Within r2SCAN, a dilute Tc solute in Zr4N [Cmce] is found to have a heat of solution of Tc of 1.30 eV, a heat of solution of Tc at saturation of 2.27 eV and a change of volume by one atom of Tc of -9.4 Å³.
A dilute Tc solute in V2B3 [Cmcm] was studied in r2SCAN, where its heat of solution of Tc equals -0.60 eV, its heat of solution of Tc at saturation equals 0.03 eV and its change of volume by one atom of Tc equals 1.6 Å³.